Simulation summary

According to HSE06, Cu₃InO₆ in #65 has a maximum local spin moment of 1.008 μ_B.

At the LDA level, GaBr₂I in #12 (on the lattice of ScBr2I) shows a CBM effective mass of 0.35 m0.

At the QSGW level, HZnOF in Pmn21 shows a theoretical band gap of 7.30 eV. As measured, HZnOF (Pna21) has an optical gap of 3.6 eV (298 K, direct transition assumed in Tauc analysis, UV-Vis Tauc plot).

According to DD-r2SCANH, GaVO₄ in #30 (on the lattice of GaNbO4) has a theoretical band gap of 3.15 eV.